DFT (r2SCAN) gives Ba2LaHfO6 (C2/m, #12) a density of states at the Fermi energy of 0.65 per eV per atom. DFT (r2SCAN) gives TiCuIn2 (P4/mmm, #123) a mean atomic volume of 17.8 Å³ per atom.